compound; symmetry; case; theory; remark; result; experiment
PSeBr; R3m; -; PET-OMat-S+D3(BJ) (machine-learned potential); without LO-TO splitting; highest-frequency Γ mode without LO–TO splitting 370 cm^-1; -
BiSbNb₂O₈; Cm; -; PBEsol; -; "relative permittivity εr (electronic contribution, averaged over directions) 6.551; zero-frequency electronic refractive index (directional average) 2.559"; -
NbCo₅; Cmmm; -; SCAN+rVV10; -; "mean density of states in a window of roughly ±0.4 eV centred on EF 0.638 states/eV per atom; spin polarization ratio near the Fermi energy -37.96 %; maximum atom-resolved spin moment 1.703 Bohr magnetons"; -
In3GaAl2As6; P3m1; -; r2SCAN; -; mean atomic volume 25.6 Å^3/atom; -
ordered AlP₀.₄As₀.₆; Imm2; -; vdW-DF-C09; -; theoretical energy gap 1.37 eV; -
Hg₃In₃AsP₂Se₃; Cm; -; r2SCAN; -; "mean interatomic distance between arsenic and its 4 nearest neighbouring atoms 2.620 Å; mean interatomic distance between phosphorus and its 4 nearest neighbouring atoms 2.542 Å"; -
Ge₃Pb₆C; R3m; -; PET-OMAD-S (machine-learned potential); without LO-TO splitting; highest-frequency Γ mode without LO–TO splitting 426 cm^-1; -
ordered Cd₀.₄Zn₀.₆O; I-4m2; -; PET-OMat-S (machine-learned potential); -; "direction-averaged lattice contribution to the thermal conductivity at 300 K 14.91 W/mK; phonon thermal conductivity perpendicular to the c-axis at 300 K 17.96 W/mK; average κL at 300 K (isotopically pure) 15.74 W/mK"; -
CaMgIn; P4/nmm; at 1 GPa; HSE06; -; mean density of states in a window of roughly ±0.2 eV centred on EF 0.423 states/eV per atom; -
TiCoZn; Cmcm; in the unit cell of ZrCoZn; HSE06; without LO-TO splitting; highest-frequency Γ mode without LO–TO splitting 251 cm^-1; -
Lu₆In₃PN₂; C2/m; -; PBEsol; -; formation energy per atom -1.06 eV atom⁻¹; -
rhombohedral LaFeO3; R-3c; at 2.5 GPa; PBEsol+SOC; -; net spin moment 0.68 μ_B/atom; LaFeO3 (orthorhombic perovskite, Pnma) at ambient pressure: saturation moment per atom = 0.0088 μB (single crystal, in a saturating field, weak ferromagnetic moment of canted antiferromagnet)
Sr2CuSi; R3m; -; HSE06; -; mean atomic volume 32.4 Å^3/atom; -
ordered GeS₀.₂Se₀.₈; C2/m; -; r2SCAN; -; "mass density 5.449 g cm⁻³; mean distance to the closest neighbouring atom 2.760 Å; lattice constant a 13.07 Å; b 3.945 Å; cell length c 9.656 Å; ∠(a, c) of the conventional cell 119.5 degrees"; -
Ti₃Mo₂Zn; P4/mmm; -; LDA; -; mean atomic volume 14.9 Å^3/atom; -
TlCl; Cmcm; -; rVV10; -; highest Γ-point phonon frequency of the simulation cell 119.9 cm^-1; -
Ir₂CuAl; Fm-3m; -; LDA; without LO-TO splitting; highest-frequency Γ mode without LO–TO splitting 333 cm^-1; -
GaAl5Sb6; P-4m2; -; PET-OMAD-S+D3(BJ) (machine-learned potential); -; "direction-averaged lattice contribution to the thermal conductivity at 300 K 29.43 W/mK; phonon thermal conductivity perpendicular to the c-axis at 300 K 31.11 W/mK; κL along the c axis at 300 K 26.06 W/mK; average κL at 300 K (isotopically pure) 29.97 W/mK"; -
Rb₂K₃AgO₂Te; Pmm2; ε_biax = +2% in the (100) plane; MACE-MPA-0 (machine-learned potential); -; "strain energy 3.806 meV per atom; average in-plane stress (tensile positive) 0.891 GPa"; -
CaLaZn; Cm; -; SevenNet-0 (machine-learned potential); doubtful: it relaxed to a cell whose proportions differ from the given one's by over 8%; mean atomic volume 30.5 Å^3/atom; -
KLiTlSb; R3m; -; AM05; -; "elastic constant C33 17.74 GPa; elastic constant C44 6.33 GPa; polycrystalline Poisson's ratio ν (Hill average) 0.276; longitudinal sound speed in the polycrystalline material 2.403 km s⁻¹; isotropic aggregate VS 1.336 km s⁻¹; Debye temperature derived from elastic moduli 138.8 K"; -
In2Al4N3As3; P3m1; -; r2SCAN; -; mean atomic volume 17.9 Å^3/atom; -
In₄SiGeS₂Te₄; Amm2; at 0.5 gigapascals; PBEsol; -; mean atomic volume 25.3 Å^3/atom; -
LiS₈; P-1; at 1.5 gigapascals; r2SCAN+D3(BJ); -; mean atomic volume 19.7 Å^3/atom; -
Cd₂Zn₂S₃Te; R3m; ε_biax = -1% in the (0001) plane; SG4; -; "strain energy 1.697 meV per atom; average in-plane stress (tensile positive) -0.989 GPa"; -
TiAg₃; P6₃/mmc; (0001) biaxial strain, ε∥ = +2%, ε⊥ = 0; optB88-vdW; -; "mean density of states in a window of roughly ±0.2 eV centred on EF 1.024 states/eV per atom; spin polarization ratio near the Fermi energy 27.99 %; maximum atom-resolved spin moment 0.837 Bohr magnetons"; -
MgK₂ZnH₆; Fm-3m; -; PBEsol; -; formation energy per atom -0.19 eV atom⁻¹; -
wurtzite AlN; P63mc; +0.75% shear strain between [0001] and [1-100]; MS1; -; "strain energy 0.210 meV per atom; τ_shear 0.905 GPa"; -
CuPb2As3; Cc; -; PBEsol; -; mean density of states in a window of roughly ±0.4 eV centred on EF 0.258 states/eV per atom; -
Cd6SeTe5; P-4m2; -; Stillinger-Weber (force field); -; lowest optical-branch frequency at the BZ center (negative for an imaginary mode) 34.85 cm^-1; -
MgZn4Te4S; I-4; -; PET-MAD-S 1.6 (machine-learned potential); -; "polycrystalline shear modulus in the Voigt-Reuss-Hill approximation 22.62 GPa; VRH Young's modulus 58.70 GPa; elastic constant C11 72.63 GPa; elastic constant C12 33.13 GPa; elastic constant C13 38.78 GPa; elastic constant C33 68.52 GPa"; -
HfNb₃N₄; Pmmm; -; r2SCAN; -; mean density of states in a window of roughly ±0.2 eV centred on EF 0.441 states/eV per atom; -